DFT results

formula; space group; case; functional; remark; result
trigonal GeSn2C3; P3m1, No. 156; under an applied pressure of 8 GPa; DFT (LDA); -; mean density of states in a window of roughly ±0.2 eV centred on EF 0.249 states/eV per atom
trigonal ZnSiSb2; P3m1, No. 156; -; SCAN; -; mean density of states in a window of roughly ±0.2 eV centred on EF 0.284 states/eV per atom
antiperovskite MgCNi3; -; -; DFT (PBEsol); -; mean density of states in a window of roughly ±0.2 eV centred on EF 0.885 states/eV per atom
cubic TlBi; Pm-3m, No. 221; under an applied pressure of 0.5 GPa; revPBE+D3(BJ); -; "mean density of states in a window of roughly ±0.2 eV centred on EF 0.547 states/eV per atom; Fermi velocity averaged over the Fermi surface 11.62 10⁵ m/s"
trigonal MoVS3Se; P3m1, No. 156; uniaxially strained by +0.75% along [1-100]; vdW-DF2; -; "mean density of states in a window of roughly ±0.2 eV centred on EF 0.180 states/eV per atom; near-EF spin polarization -50.60 %; largest atomic spin magnetic moment 0.932 μB"
MnFeNi; I4mm; -; DFT (PBEsol); doubtful; "mean density of states in a window of roughly ±0.2 eV centred on EF 1.222 states/eV per atom; Fermi velocity averaged over the Fermi surface 2.613 10⁵ m/s; near-EF spin polarization -17.01 %; largest atomic spin magnetic moment 1.696 μB"
B2 IrAl; Pm-3m; -1% uniaxial strain along [111]; DFT (PBE); doubtful; mean density of states in a window of roughly ±0.2 eV centred on EF 0.243 states/eV per atom
monoclinic CoPt3Ge2Si2; Pm, No. 6; constrained to the CoNi3Ge2Si2 lattice; WC; -; mean density of states in a window of roughly ±0.2 eV centred on EF 0.233 states/eV per atom